ωB97M-V/SMD//B3LYP-D4 run on AlAs model cluster Al(OH)2(H2O)-AsH2 at the second transition state of its aluminum–arsenic bond scission by H3PO4 in aqueous medium, 3 further explicit waters, etchant at 1 mol/L, a path on which the metal first binds the new group; at this point: 2 H transfers finished: Wiberg index of the scissile Al–As bond to the leaving group = 0.71, IAO partial charge of the central Al = 1.26 e, IAO-derived partial atomic charge on the As being displaced = -0.37 e